{"compound": "corundum (aluminum(III) oxide)", "system": "Ge_Al–V_O complex, overall spin moment 1 μB when the defect charge is -2, 0 μB when it is -3", "method": "HSE06 + one-dimensional multiphonon theory", "remark": "the same atoms are lower as another defect; such values missed their lab check badly, and real capture can be far faster", "electron trapping cross-section at room temperature, direct multiphonon mechanism, trap charge -2 before capture [cm²]": 1.3e-19, "electron trapping cross-section at 150 K, direct multiphonon mechanism, trap charge -2 before capture [cm²]": 1.1e-20, "electron trapping cross-section at 450 K, direct multiphonon mechanism, trap charge -2 before capture [cm²]": 3.7e-19, "direct multiphonon electron capture coefficient at room temperature for the defect in charge state -2 [cm³/s]": 2.4e-12, "local Arrhenius activation energy of the electron-capture cross-section σn at about 300 K, trap charge -2 before capture [eV]": 0.08}
{"compound": "monoclinic HfO2", "space_group": "P21/c", "system": "S on O's site next to interstitial H, on the O site with 3 Hf neighbours at a mean 2.08 Å, net spin 0 μB at charge +1 and 1 μB at charge 0", "method": "HISS + one-dimensional multiphonon theory with HSE06 coupling", "remark": "one charge is never the lowest (negative U); from an extrapolated curve; near or past the s-wave limit, so it only shows fast capture; such values missed their lab check badly, and real capture can be far faster", "electron trapping cross-section at room temperature, direct multiphonon mechanism, trap charge +1 before capture [cm²]": 2e-13}
{"compound": "ordered Hf0.5Zr0.5O2", "space_group": "#7", "system": "V_Hf, overall spin moment 1 μB when the defect charge is -3, 0 μB when it is -4", "method": "DD-r2SCAN + one-dimensional multiphonon theory with HSE06 coupling", "remark": "one charge is never the lowest (negative U); the carrier changes its orbital on the way; the host also self-traps holes; from an extrapolated curve; near or past the s-wave limit, so it only shows fast capture; such values missed their lab check badly, and real capture can be far faster", "σp(T = 300 K) for direct multiphonon capture of a hole at a defect of charge -4 [cm²]": 2.2e-14}
{"compound": "cadmium(II) telluride (CdTe)", "system": "Zr_Cd, overall spin moment 0 μB when the defect charge is +2, 1 μB when it is +1", "method": "r2SCAN + one-dimensional multiphonon theory with HSE06 coupling", "remark": "other routes probably dominate; such values missed their lab check badly, and real capture can be far faster", "electron trapping cross-section at room temperature, direct multiphonon mechanism, trap charge +2 before capture [cm²]": 1.2e-21}
{"compound": "wurtzite GaN", "space_group": "P63mc", "system": "S on N's site next to a vacancy of Ga, net spin 1 μB at charge -1 and 0 μB at charge -2", "method": "DD-r2SCAN + one-dimensional multiphonon theory with HSE06 coupling", "remark": "such values missed their lab check badly, and real capture can be far faster", "electron trapping cross-section at room temperature, direct multiphonon mechanism, trap charge -1 before capture [cm²]": 2.7e-21}
{"compound": "anatase titanium(IV) oxide", "system": "Cr_Ti, overall spin moment 1 μB when the defect charge is +3, 2 μB when it is +2", "method": "r2SCAN + one-dimensional multiphonon theory with HSE06 coupling", "remark": "the same atoms are lower as another defect; the spin is unsure; a lower electronic state was found; the carrier changes its orbital on the way; the host also self-traps holes; such values missed their lab check badly, and real capture can be far faster", "σp(T = 300 K) for direct multiphonon capture of a hole at a defect of charge +2 [cm²]": 8.7e-18}
{"compound": "MgO", "space_group": "Fm-3m", "system": "N on O's site, net spin 2 μB at charge +1 and 1 μB at charge 0", "method": "HISS + one-dimensional multiphonon theory with HSE06 coupling", "remark": "from an extrapolated curve; such values missed their lab check badly, and real capture can be far faster", "σp(T = 300 K) for direct multiphonon capture of a hole at a defect of charge 0 [cm²]": 7.9e-15}
{"compound": "4H-carborundum", "system": "Ge_Si–Si_C complex, at the h site of Si and the k site of C, spin moment 1 μB in charge state +1 and 0 μB in charge state 0", "method": "HISS + one-dimensional multiphonon theory with HSE06 coupling", "remark": "the same atoms are lower as another defect; the carrier changes its orbital on the way; from an extrapolated curve; near or past the s-wave limit, so it only shows fast capture; such values missed their lab check badly, and real capture can be far faster", "σp(T = 300 K) for direct multiphonon capture of a hole at a defect of charge 0 [cm²]": 3.3e-14}